compound & symmetry & case & functional & remark & result \\
\hline
gaseous Cu(O2CH) & - & name: (formato)copper & binary-encounter-Bethe (BEB) theory on G0W0 levels//ωB97X-D3(BJ) & not checked against measurements & 70 eV total electron ionisation (EI) cross-section 8.76 Å²; 100 eV total electron ionisation (EI) cross-section 9.21 Å²; 200 eV total electron ionisation (EI) cross-section 8.51 Å²; 500 eV total electron ionisation (EI) cross-section 5.85 Å²; 1000 eV total electron ionisation (EI) cross-section 3.82 Å² \\
polar orthorhombic (Pca21) ZrO$_{2}$ with Sn on 6.25% of the cation sites & - & biaxially strained (0%) (001) film, one Zr$_{30}$Sn$_{2}$O$_{64}$ special quasi-random supercell, monodomain state, direction 1 the long axis and direction 3 the polar axis, with P measured from fluorite & r2SCAN+rVV10 & - & clamped-ion term e33^(0) 0.64 C/m2; ion-relaxation contribution to e33 -2.69 C/m2; elastic constant C33 without internal-strain relaxation 423 GPa \\
gas-phase abstraction Rh(EtCp)(chd) + CH3 → Rh(cyclo[CH2CHCHCHCHCH])(EtCp) + CH4 & - & chd: 1,3-cyclohexadiene & ωB97M-V//ωB97X-D3(BJ) & - & Eckart transmission coefficient for the highest-energy transition state at 100 °C 4.1; Eckart transmission coefficient for the highest-energy transition state at 200 °C 2.3; Eckart transmission coefficient for the highest-energy transition state at 300 °C 1.8; Eckart transmission coefficient for the highest-energy transition state at 400 °C 1.5 \\
an N dangling bond (backed by three Ga) with S in place of the N near the interface of Al2SiO5 on GaN(0001) & - & 1.2 Å into the GaN from interface 2, the N face, (000-1), of GaN against Al2SiO5 & DFT (r2SCAN) & one site in one model; not checked against measurements & passivation reaction energy (negative if exothermic) exchanging atoms with orthorhombic S8 and N2 molecules (Fermi level at mid-gap of GaN) -1.64 eV \\
Al$_{8}$SbAs$_{7}$ & F$\bar{4}$3m & Zn$_{Al}$ defect, ordered alloy, 16e Wyckoff site, mixed As3Sb1 coordination shell, average bond length 2.49 Å & DD-RSH-CAM & - & nearest-neighbour Zn–As distance, charge state 0 2.45 Å; distance of the Zn atom from the lattice site, charge 0 0.14 Å; nearest-neighbour Zn–As distance, charge state -1 2.47 Å; distance of the Zn atom from the lattice site, charge -1 0.04 Å \\
V_O–2F complex near the Al$_{2}$O$_{3}$/cation-terminated In$_{0.5}$Ga$_{0.5}$As(001) interface & - & 0.1 Å below interface 1 on the In$_{0.5}$Ga$_{0.5}$As side, top Al$_{2}$O$_{3}$/cation-terminated In$_{0.5}$Ga$_{0.5}$As(001) interface & HISS & one site in one model; a nearby site is lower; a lower state of another sort isn't counted; not checked against measurements & final-minus-initial energy of the passivation reaction, exchanging atoms with molecular F$_{2}$, at E$_{F}$ = E$_{v}$ + E$_{g}$/2 of In$_{0.5}$Ga$_{0.5}$As -7.97 eV; passivation reaction energy (negative if exothermic) from 2 HF, releasing H2 (Fermi level at mid-gap of In0.5Ga0.5As) -1.89 eV \\
AlN (aluminium nitride) & P6$_{3}$mc & substitutional Co on the Al site at a mixed-type threading dislocation with b = a + c, Burgers vector b = 1/3⟨11-23⟩, ξ ∥ [0001], glide plane (1$\bar{1}$00), most stable core structure found, defect spacing of 10.0 Å along the dislocation line & HSE06 on r2SCAN geometries & not checked against measurements & thermodynamically stable defect charge state at the core, midgap Fermi level -1 e; stable q (bulk site, E$_{F}$ − E$_{V}$ = E$_{g}$/2) -1 e; Fermi level above the bulk VBM at which the defect at the core changes between charge states 0 and -1 2.50 eV; Fermi level above the bulk VBM at which the defect at the core changes between charge states -1 and -2 3.74 eV; charge transition level ε(+1/0) in the bulk, relative to the VBM 0.56 eV; charge transition level ε(0/-1) in the bulk, relative to the VBM 2.11 eV \\
initially clean rutile SnO$_{2}$(110) with 0.8 adsorbed HBr molecules per nm² & - & surface unit cell of 1.29 nm² & HSE06//r2SCAN+rVV10 & sensitive to the slab's thickness & shift of the vacuum level from the unmodified surface, relative to the potential deep in the slab -0.06 eV \\
a-InZnO (In:Zn = 5:1) & - & O atom (neighbours Zn at 2.08 Å (which has 4 O), In at 2.18 Å (5 O), In at 2.20 Å (6 O), In at 2.35 Å (6 O)), quenched structure 2, no defects, broadening of 1 eV, energy axis shifted so the ZnO peak matches experiment & r2SCAN with half a core hole & such values missed their lab check; a learned potential made the glass & onset energy of the oxygen K-edge NEXAFS spectrum at the 0.25 Mb level 530.85 eV; E$_{centroid}$ (O K-edge XAS, 528–548 eV) 538.27 eV; oxygen K-edge absorption peak energy (1st of 2 peaks) 532.9 eV; O K-edge absorption peak energy (2nd of 2 peaks) 537.9 eV \\
single NbOBr$_{2}$ sheet adopting the NbOI$_{2}$ crystal structure & - & -1% in-plane biaxial strain, relaxed starting from a polar phase & r2SCAN+rVV10 & this method missed its lab check & ferroelectric displacement of the metal cations along the M–O chain axis 0.067 Å \\
the reaction RhH(CO)4* → Rh(CO)4* + H* on Rh(111) precovered with 7.9 CO per nm² & - & 1.01 nm² cell & RPBE//rev-vdW-DF2 & only an estimate, as no saddle converged & transition-state level on the energy profile, with the gas-phase reactant as zero 0.13 eV \\
protonolysis reaction MoO$_{2}$Cl$_{2}$(g) + CH$_{3}$SH(g) → MoO$_{2}$(CH$_{3}$S)Cl(g) + HCl(g) & - & - & PW6B95-D3(BJ)//ωB97X-D3(BJ) & the same calculation in ωB97M-V missed its lab check on transition metals' reaction enthalpies & reaction enthalpy ΔH$_{r}$ (298 K) 17.0 kJ/mol \\